| Compound | Symmetry | Case | Method | Remark | Result |
|---|---|---|---|---|---|
| ordered Mg0.5Zn0.5Se | #115 | P-for-Se substitution (P_Se), atomically ordered alloy, each species in equilibrium with its pure elemental phase | HSE06 | not checked against measurements | ΔE_f(q = -1) with the Fermi energy at the VBM 3.74 eV |
| sphalerite (zinc monosulfide) | - | Sc-for-Zn substitution (Sc_Zn), best-case growth conditions for incorporation, μ_Sc = -2.56 eV and μ_Zn = 0 eV with the elemental standard states as zero | r2SCAN with HSE06 band edges + a polaron self-interaction correction | not checked against measurements | ΔE_f(q = 0) with the Fermi energy at the VBM 1.68 eV |
| rhombohedral barium metatitanate | - | Pt-for-Ba substitution (Pt_Ba), best-case growth conditions for incorporation, μ_Pt = 0 eV and μ_Ba = -5.79 eV with the elemental standard states as zero | r2SCAN with HSE06 band edges | an unsure finite-size correction; not checked against measurements | ΔE_f(q = +6) with the Fermi energy at the VBM -3.76 eV |
| ferroelectric lithium metatantalate | - | Co-for-Ta substitution (Co_Ta), best-case growth conditions for incorporation, μ_Co = -1.77 eV and μ_Ta = -8.36 eV with the elemental standard states as zero | r2SCAN with HSE06 band edges | not checked against measurements | ΔE_f(q = +4) with the Fermi energy at the VBM -1.33 eV; ΔE_f(q = +3) with the Fermi energy at the VBM -0.33 eV; ΔE_f(q = +2) with the Fermi energy at the VBM 1.03 eV; ΔE_f(q = +1) with the Fermi energy at the VBM 2.04 eV; ΔE_f(q = 0) with the Fermi energy at the VBM 3.45 eV; ΔE_f(q = -1) with the Fermi energy at the VBM 5.06 eV |
| BiSbTe3 | #10 | Sc-for-Bi substitution (Sc_Bi), ordered alloy, at the chemical-potential limit that minimizes the defect formation energy, μ_Sc = -3.61 eV and μ_Bi = -0.67 eV referenced to the elements | r2SCAN+rVV10 with HSE06 band edges | an unsure finite-size correction; not checked against measurements | ΔE_f(q = +2) with the Fermi energy at the VBM 1.11 eV; ΔE_f(q = 0) with the Fermi energy at the VBM 0.13 eV; midgap formation energy 0.13 eV |
| ordered In0.25Al0.75As | #215 | Sn-for-In substitution (Sn_In), ordered alloy, at the chemical-potential limit that minimizes the defect formation energy, μ_Sn = 0 eV and μ_In = -0.63 eV referenced to the elements | r2SCAN with HSE06 band edges | not checked against measurements | ΔE_f(q = +1) with the Fermi energy at the VBM -0.94 eV; ΔE_f(q = 0) with the Fermi energy at the VBM 1.03 eV; ΔE_f(q = -1) with the Fermi energy at the VBM 3.20 eV; midgap formation energy 0.14 eV |
| ordered Mg0.125Zn0.875Se | #216 | B interstitial defect (B_i), alloy with ordered site occupancies, growth conditions best suited to forming the defect, μ_B − μ_B(elemental) = 0 eV | r2SCAN with HSE06 band edges | a lower state may be missing; not checked against measurements | ΔE_f(q = +1) with the Fermi energy at the VBM 2.74 eV; ΔE_f(q = 0) with the Fermi energy at the VBM 4.39 eV; ΔE_f(q = -1) with the Fermi energy at the VBM 6.66 eV; midgap formation energy 3.99 eV |
| 3R-moly disulfide | - | Ce-for-Mo substitution (Ce_Mo), best-case growth conditions for incorporation, μ_Ce = -6.04 eV and μ_Mo = -2.77 eV with the elemental standard states as zero | r2SCAN+rVV10 with HSE06 band edges | not checked against measurements | ΔE_f(q = -1) with the Fermi energy at the VBM 4.50 eV; ΔE_f(q = -2) with the Fermi energy at the VBM 5.02 eV; ΔE_f(q = -3) with the Fermi energy at the VBM 6.81 eV; midgap formation energy 3.60 eV |
| Al7BN8 | #8 | Er-for-Al substitution (Er_Al), ordered alloy, 4-fold N-coordinated 4b site, mean host bond length 1.90 Å, μ(Er) = 0 eV and μ(Al) = 0 eV with respect to the elements | r2SCAN with HSE06 band edges | not converged with the cell's size; the guest's 4f shell is frozen; not checked against measurements | ΔE_f(q = +2) with the Fermi energy at the VBM -1.08 eV; ΔE_f(q = 0) with the Fermi energy at the VBM 1.08 eV; midgap formation energy 1.08 eV |
| ordered ZnSe0.25S0.75 | #215 | F-for-S substitution (F_S), ordered alloy, at the chemical-potential limit that minimizes the defect formation energy, μ_F = -3.9 eV and μ_S = -1.97 eV referenced to the elements | r2SCAN with HSE06 band edges | not checked against measurements | ΔE_f(q = +1) with the Fermi energy at the VBM -0.59 eV; ΔE_f(q = -1) with the Fermi energy at the VBM 3.84 eV; midgap formation energy 0.92 eV |